DFT results

When an In atom (bonded to 7 O at 2.10 to 2.62 Å) in amorphous In-Ga-Zn oxide (In:Ga:Zn = 4:1:1) (defect-free, quenched sample 6) is calculated with LAK on r2SCAN geometries (remark: such values missed their lab check, which had only other elements; a learned potential made the glass), the C_Q(¹¹⁵In) is 181 MHz.